Benchmark for hexagonal HgO (P3121)

### Lattice constant a
| source | value | notes |
|---|---|---|
| r2SCAN+D3(BJ) | 3.585 Å | calculated |
| measured | 3.577 Å | trigonal |

### Lattice constant c
| source | value | notes |
|---|---|---|
| r2SCAN+D3(BJ) | 8.744 Å | calculated |
| measured | 8.681 Å | trigonal |

### Density
| source | value | notes |
|---|---|---|
| r2SCAN+rVV10 | 11.21 g/cm³ | calculated |
| r2SCAN+D3(BJ) | 11.09 g/cm³ | calculated |
| r2SCAN+D4 | 10.95 g/cm³ | calculated |
| measured | 11.14 g/cm³ | trigonal |
| measured | 11000 kg/m³, or 11 g/cm³ | trigonal, P3(1,2)21 |

### Formation energy
| source | value | notes |
|---|---|---|
| r2SCAN+D3(BJ) | -0.404 eV/atom | calculated |
| r2SCAN+rVV10 | -0.445 eV/atom | calculated |
| revPBE+D3(BJ) | -0.274 eV/atom | calculated |
| PBE+D3(BJ) | -0.343 eV/atom | calculated |
| the RPA on formation and cohesion (on PBE's orbitals) | -0.4 eV/atom | calculated |
| LDA | -0.704 eV/atom | calculated |
| r2SCAN+D4 | -0.433 eV/atom | calculated |
| measured | -89.54 kJ/mol, or -0.464 eV/atom | formation enthalpy, red hexagonal |
| measured | -90.5 kJ/mol, or -0.469 eV/atom | formation enthalpy, yellow, hexagonal |
| measured | -90.18 kJ/mol, or -0.4673 eV/atom | formation enthalpy, trigonal, 298.15 K |